At the PET-OMat-S+D3(BJ) (machine-learned potential) level, SrBaTe2 (P4/mmm) shows an energy of mixing from BaTe and SrTe in the Fm-3m structure of 25.36 meV/atom.